{"compound": "Al₇P₄As₃", "space_group": "No. 146", "system": "substitutional Ge on the P site (site 2 of 2), 1 in 12", "method": "r²SCAN", "lattice parameter a [Å]": 10.45, "c-axis length [Å]": 9.634, "mean dopant-site bond length (CN = 4) [Å]": 2.438, "change in cell volume per atom [%]": 0.784}
{"compound": "Y₂Pd₃RhGe₄", "space_group": "No. 21", "system": "substitutional Cu on the Pd site (4-fold site), 1 in 9", "method": "r²SCAN", "lattice parameter a [Å]": 5.849, "unit cell dimension b [Å]": 5.912, "c-axis length [Å]": 10.40, "mean dopant-site bond length (CN = 4) [Å]": 2.412, "change in cell volume per atom [%]": -0.113}
{"compound": "Y₃Sc₄N₇", "space_group": "No. 107", "system": "substitutional Zr on the Sc site (site 1 of 4), 12.5% Zr", "method": "r²SCAN", "lattice parameter a [Å]": 3.319, "c-axis length [Å]": 32.79, "mean dopant-site bond length (CN = 6) [Å]": 2.309, "change in cell volume per atom [%]": 0.010}
{"compound": "HfTaN", "space_group": "P4/nmm", "system": "Nb substituting for Ta, 1 in 8", "method": "r²SCAN", "lattice parameter a [Å]": 3.303, "c-axis length [Å]": 7.744, "mean nearest-neighbor distance dNN of the dopant site [Å]": 2.178, "change in cell volume per atom [%]": -0.035}